Computed values

Crystal; Symmetry; System; Method; Remark; Result
rhombohedral zinc indium gallium oxide (ZnInGaO4); R3m, no. 160; La_Zn, ordered host, 1×10²⁰ defects per cm³ in charge state +1, excluding free-carrier scattering; PBEsol (partly with r2SCAN force constants) + T-matrix and Boltzmann transport; "the same calculation in r2SCAN missed its lab check on dopants that give free carriers; the defect's scattering is probably a little low; the real, disordered material conducts heat much less well"; c-axis lattice thermal conductivity κL at 300 K 9.88 W/mK
bixbyite In2O3; Ia-3, no. 206; Mn_In, indium site with C2 site symmetry, charge +2, 2 unpaired electrons, no scattering by free carriers, 1e20 defects per cm³; PBEsol (partly with r2SCAN force constants) + T-matrix and Boltzmann transport; "the same calculation in r2SCAN missed its lab check on dopants that give free carriers; leaves out scattering by the defect's spin or reorientation"; LTC at 300 K with the defect modelled solely by its mass difference ΔM 12.5 W/mK